First-principles data

- amorphous In2O3, O atom (bonded to 3 In; to 4 In without the defect; 2.56 Å from the defect) at an O vacancy holding one H (charge +1; as H on metal; the missing O was bonded to 4 In; nearest metals In at 2.0 Å, In at 2.1 Å, In at 2.2 Å, In at 2.9 Å and In at 3.5 Å): LAK on r2SCAN geometries (remark: such values missed their lab check; a learned potential made the glass) C_Q(¹⁷O) 4.15 MHz
- non-crystalline In–Ga–Zn oxide with [In]:[Ga]:[Zn] = 1:1:4, O atom (bonded to 1 In and 3 Zn; 3.04 Å from the defect) at an O vacancy with one H 2.9 Å away (charge -1; as H on metal; the missing O was bonded to 4 Zn; the metals nearest to the vacant site are Zn at 1.1 Å, Zn at 1.6 Å, Zn at 2.2 Å, Zn at 3.2 Å and Zn at 3.3 Å): r²SCAN (remark: such values missed their lab check; a learned potential made the glass; metals trap two of the electrons, and in HSE06 such forms are almost never as stable as charge +1; includes a lasting rearrangement of the glass) C_Q(¹⁷O) 2.63 MHz, EFG asymmetry parameter η 0.87
- non-crystalline In–Ga–Zn oxide with [In]:[Ga]:[Zn] = 2:1:2, O atom (bonded to 1 In and 3 Zn at 1.95 to 2.23 Å), quenched structure 5, no defects: r2SCAN with semicore states (remark: such values missed their lab check; a learned potential made the glass) C_Q(¹⁷O) 2.90 MHz
- a-Ga-Zn-O (cation ratio Ga:Zn = 5:1), O atom (bonded to 3 Ga; 2.72 Å from the defect) at interstitial H (charge +1; as a hydroxyl; nearest metals Ga at 2.4 Å, Ga at 2.5 Å, Ga at 2.9 Å, Ga at 3.1 Å and Zn at 3.3 Å): r²SCAN (remark: such values missed their lab check; a learned potential made the glass) C_Q(¹⁷O) 5.77 MHz, EFG asymmetry parameter η 0.27
- a-In-Ga-O (cation ratio In:Ga = 1:5), O atom (of a hydroxyl; neighbours Ga at 1.91 Å (which has 4 O), Ga at 2.03 Å (5 O); H at 1.005 Å; 1.0 Å from the defect) at interstitial H (charge -1; as a hydroxyl; nearest metals Ga at 2.5 Å, Ga at 2.5 Å, Ga at 2.6 Å, Ga at 2.6 Å and Ga at 2.9 Å): LAK on r2SCAN geometries (remark: such values missed their lab check; a learned potential made the glass; metals trap two of the electrons, and in HSE06 such forms are almost never as stable as charge +1; includes a lasting rearrangement of the glass) C_Q(¹⁷O) 5.69 MHz, EFG asymmetry parameter η 0.42
- amorphous In-Ga-Zn oxide (In:Ga:Zn = 3:1:2), O atom (bonded to 3 Zn; to 1 Ga and 3 Zn without the defect; 3.31 Å from the defect) at interstitial H (charge -1; as a hydroxyl; nearest metals Ga at 2.3 Å, Zn at 2.6 Å, In at 2.7 Å, Ga at 2.8 Å and In at 2.8 Å): r²SCAN (remark: such values missed their lab check; a learned potential made the glass; it may ionize in a larger cell; metals trap two of the electrons, and in HSE06 such forms are almost never as stable as charge +1) C_Q(¹⁷O) -3.22 MHz, EFG asymmetry parameter η 0.79
- non-crystalline In–Ga–Zn oxide with [In]:[Ga]:[Zn] = 5:1:6, O atom (bonded to 4 Zn; 3.93 Å from the defect) at interstitial H (charge -1; as H on metal; nearest metals In at 1.8 Å, Ga at 2.2 Å, Zn at 2.6 Å, Zn at 2.7 Å and Ga at 2.9 Å): HSE06 on r2SCAN geometries (remark: such values missed their lab check; a learned potential made the glass; usually not the lowest form at this charge) C_Q(¹⁷O) 2.69 MHz
- a-In-Zn-O (cation ratio In:Zn = 2:1), O atom (bonded to 1 In and 3 Zn at 2.01 to 2.11 Å), quenched structure 6, no defects: LAK on r2SCAN geometries (remark: such values missed their lab check; a learned potential made the glass) C_Q(¹⁷O) -2.91 MHz
- non-crystalline In–Ga–Zn oxide with [In]:[Ga]:[Zn] = 3:1:1, O atom (bonded to 3 In; 2.82 Å from the defect) at an O vacancy with one H 2.8 Å away (charge -1; as H on metal; the missing O was bonded to 3 In; the metals nearest to the vacant site are In at 1.6 Å, In at 1.8 Å, In at 2.3 Å, In at 3.2 Å and Ga at 3.6 Å): r²SCAN (remark: such values missed their lab check; a learned potential made the glass; it may ionize in a larger cell; metals trap two of the electrons, and in HSE06 such forms are almost never as stable as charge +1) C_Q(¹⁷O) 4.66 MHz, EFG asymmetry parameter η 0.80
- amorphous Ga-Zn oxide (Ga:Zn = 1:1), O atom (bonded to 2 Ga and 1 Zn at 1.82 to 1.91 Å), defect-free, quenched sample 5: r2SCAN with semicore states (remark: such values missed their lab check; a learned potential made the glass) C_Q(¹⁷O) 5.12 MHz
- a-In-Zn-O (cation ratio In:Zn = 1:3), O atom (bonded to 2 In and 2 Zn at 1.92 to 2.28 Å), quenched structure 6, no defects: r2SCAN with semicore states (remark: such values missed their lab check; a learned potential made the glass) C_Q(¹⁷O) -2.46 MHz
- amorphous Ga-Zn oxide (Ga:Zn = 1:5), O atom (bonded to 1 Ga and 3 Zn; 3.18 Å from the defect) at interstitial H (charge -1; as H on metal; nearest metals Zn at 1.6 Å, Zn at 1.7 Å, Ga at 3.3 Å, Zn at 3.4 Å and Zn at 3.5 Å): HSE06 on r2SCAN geometries (remark: such values missed their lab check; a learned potential made the glass; usually not the lowest form at this charge; includes a lasting rearrangement of the glass) C_Q(¹⁷O) 3.33 MHz